DFT results

## triclinic Li2V2Si5O13 (P-1)
r²SCAN results
computed VBM–CBM gap: 2.0 eV